Computed values

Compound & Symmetry & Case & Functional & Remark & Result \\
\hline
Hf$_{0.5}$Zr$_{0.5}$O$_2$ in the tetragonal P42/nmc structure with Gd replacing 6.25% of the cations, charge-balanced by vacancies on 1.56% of the O sites & - & +1% biaxial strain relative to the polar phase's (111) plane, lowest-energy orientation for this phase, one Hf$_{15}$Zr$_{15}$Gd$_2$O$_{63}$ SQS cell & r²SCAN+rVV10 & this method missed its lab check; the tetragonal cell is distorted, and is tetragonal only on average & relative energy with respect to the ferroelectric Pca2_1 film 21.7 meV per formula unit \\
amorphous In-Ga-Zn oxide (In:Ga:Zn = 2:2:1) & - & O atom (neighbours Ga at 1.85 Å (which has 4 O), Ga at 1.85 Å (4 O), In at 2.15 Å (5 O)), defect-free, quenched sample 4, 1 eV broadening, energy scale calibrated to ZnO's measured peak & r²SCAN with a full core hole & not checked against measurements; a learned potential made the glass & O K-edge absorption cross section at the 1st of 4 peaks 1.05 Mb; X-ray absorption cross-section σ at the 2nd of 4 O K-edge peaks 0.92 Mb; peak absorption cross section σ$_{peak}$ at the oxygen K edge (3rd peak out of 4) 0.72 Mb; σ$_{abs}$ at the 4th of 4 O K-edge maxima 0.43 Mb \\
VO(OH)$_2$⁺ + OH + 2e⁻ channel in electron ionization of gas-phase VO(OH)$_3$ & - & - & PBE0-D3(BJ)//ωB97X-D3(BJ) & not checked against measurements & minimum energy thermochemically required for the reaction at 0 K 12.77 eV \\
O/TiN(111) (1 ML in bulk-continuation N sites, 1/3 of the O present as OH) & - & O atom (in CH3O3S, which has no bond to the surface; bonded to S; accepting an H bond from O; one of 3 alike) of reacted MeSO3H (split into CH3O3S (with no bond to the surface) and H (on O)), adsorbate coverage of 1.08 per nm² & r²SCAN on r²SCAN+rVV10 geometries & an idealized termination; other products may be lower; the hole is probably overscreened in this small cell & Bader charge of O with the core hole (hole charge included) -0.75 e; change in adsorbate Bader electron population from the ground state to the core-hole state (overestimates electron transfer) 0.18 \\
C overlayer of adatoms on Si-terminated Mo$_3$Si(110) & - & 1.35 nm² of surface per periodic cell & rev-vdW-DF2 & not checked against measurements; lies above a mixture of thinner and denser layers in rev-vdW-DF2 & average formation energy per adsorbate at a coverage of 3.0 nm⁻², relative to gas-phase CH$_4$ and H$_2$ 2.42 eV \\
theta-aluminum(III) oxide & - & vacancy–vacancy complex (V$_\text{O}$–V$_\text{O}$), lowest-energy configuration for each charge state & HSE06 & the supercell may bias an open shell's anisotropy; not checked against measurements & gradient of formation energy against tensile biaxial strain, (001) plane, charge -1, p-type limit (E$_F$ at VBM) 30 meV/%; formation energy change per unit tensile strain under [100] uniaxial stress, q = -1, E$_F$ at the valence band maximum -9 meV/% \\
the transition state for diffusion of H into the Si-terminated PtSi(011) surface & - & axes b < a < c, 1.3 H atoms/nm², between its most stable site on the surface and that up to 2.37 Å deep & rev-vdW-DF2 & - & frozen-host vibration frequency of the hydrogen atom for the softer of its two modes transverse to the path 379 cm^-1; ν$_⊥$(H) (higher of two modes perpendicular to the path, fixed host) 1129 cm^-1 \\
NH$_2$NH adsorbed on Cl-precovered Rh(111) with 4.0 Cl atoms per nm² & - & 1.01 nm² of surface per periodic cell & rev-vdW-DF2 & - & nearest-neighbour N_ads–Rh_surf distance 2.07 Å; intramolecular N–H bond length of the adsorbed species 1.03 Å; N–N bond length in the adsorbate 1.44 Å \\
a-InZnO (In:Zn = 1:5) & - & O atom (neighbours Zn at 1.96 Å (which has 3 O), Zn at 2.00 Å (3 O), Zn at 2.08 Å (4 O), In at 2.46 Å (6 O), In at 2.63 Å (6 O); 2.84 Å from the defect) with the most spin in its sphere at an O vacancy (charge +1; the missing O was bonded to 4 Zn; nearest metals Zn at 1.8 Å, Zn at 1.9 Å, Zn at 2.0 Å, Zn at 2.5 Å and Zn at 3.2 Å) & r²SCAN & not checked against measurements; a learned potential made the glass; this form is never the stable one in HSE06 & isotropic ¹⁷O hyperfine constant a$_{iso}$ -57.9 MHz; principal ¹⁷O hyperfine coupling constant of smallest magnitude -40.2 MHz; ¹⁷O hyperfine coupling A$_{yy}$ (intermediate-magnitude principal value) -40.5 MHz; largest-magnitude principal component of the oxygen-17 hyperfine interaction -92.8 MHz \\
SiH$_2$(ads) on the mixed Sc–Si termination of ScSi(010) (unit cell edges c < a < b) & - & - & RPBE//rev-vdW-DF2 & the same calculation in rev-vdW-DF2 missed its lab check; the program warned about an electronic state & E$_f$ (vs. SiH$_4$(g), H$_2$(g)) -0.36 eV \\
amorphous SiO2 & - & one N2 molecule, at one cell's bottleneck, in a ring of 7 Si and 7 O atoms, centred 2.08 Å from the nearest atom of the undisturbed glass, closest contact N to O 2.65 Å, at the transition state & r²SCAN+rVV10 & a learned potential made the glass & guest harm. vib. freq. (highest, glass fixed) 2490 cm^-1; 2nd highest harmonic frequency from the guest-only partial Hessian 270 cm^-1; guest harm. vib. freq. (3rd highest, glass fixed) 210 cm^-1; harmonic wavenumber ν̃ of the 4th highest guest mode in a rigid glass matrix 190 cm^-1; harmonic wavenumber ν̃ of the 5th highest guest mode in a rigid glass matrix 150 cm^-1 \\
amorphous Ta$_2$O$_5$ with 4.7 OH/nm² & - & bis(tert-butylimido)bis(dimethylamido)molybdenum adsorbed, cell footprint 1.27 nm², gas pressure set to 10 Pa & transition-state theory on rev-vdW-DF2//r²SCAN+rVV10 & not checked against measurements; a lower, reacted state exists; crowded by its periodic images; one patch of a glass that a learned potential made; the slab has a lower form & log10 of the fractional coverage of physisorbed or chemisorbed intact molecules in equilibrium with the gas at 250 °C, not counting reactions -3.6 \\
Si(100) (2×1) reconstructed surface with every dimer atom capped by one H & - & reaction RuCpEt(CO)2 → Ru(C5H5)Et(CO)* + CO (RuCpEt(CO)2 = dicarbonyl(cyclopentadienyl)(ethyl)ruthenium), cell footprint 1.18 nm², gas pressure set to 10 Pa & transition-state theory on ωB97M-V//r²SCAN+rVV10 & r2SCAN+rVV10 missed its lab check on sticking probabilities; a lower path may exist; with estimated vibrations & log10(net TOF / s⁻¹) at 150 °C, without competing reactions -23.4; log10(net TOF / s⁻¹) at 250 °C, without competing reactions -19.0; log10(net TOF / s⁻¹) at 350 °C, without competing reactions -16.0; log10(net TOF / s⁻¹) at 450 °C, without competing reactions -13.8 \\
monoclinic HfO2 & P21/c & Zr on Hf's site next to interstitial H, charge +1, C1 symmetry, atom: the defect's H, with 1 O and 1 Hf as neighbours & r²SCAN & - & O–H–Hf bond angle 68 degrees; H...O separation to the closest acceptor toward which the O-H bond is directed 1.93 Å; O···O distance to the nearest acceptor that the O–H bond points toward 2.6 Å; ∠O–H···O (nearest acceptor faced by O–H) 124 degrees \\
amorphous In-Ga-Zn oxide (In:Ga:Zn = 4:1:1) & - & O atom (bonded to 3 In and 1 Zn; 3.21 Å from the defect) at interstitial H (charge -1; as a hydroxyl; nearest metals In at 2.4 Å, In at 2.5 Å, In at 2.8 Å, In at 2.9 Å and In at 2.9 Å) & r²SCAN & such values missed their lab check; a learned potential made the glass; it may ionize in a larger cell; metals trap two of the electrons, and in HSE06 such forms are almost never as stable as charge +1; includes a lasting rearrangement of the glass & oxygen-17 quadrupolar coupling C_Q 1.57 MHz; EFG asymmetry parameter η 0.75 \\
InGaZnO4 & P2/m & vacancy of In next to a vacancy of O, with its cations ordered, on the In site with 6 O neighbours at a mean 2.19 Å and the O site with 3 In + 1 Zn neighbours at a mean 2.12 Å, net spin 1 μB at charge +2 and 2 μB at charge +1, in a metastable form at charge +1 & HSE06 & one charge is never the lowest (negative U); from an extrapolated curve; such values missed their lab check & E$_{rel}$ (q = +1, from the q = +2 geometry) 0.87 eV; electron–phonon coupling strength (Huang–Rhys factor) in charge state +1, from the geometry of charge state +2 45 \\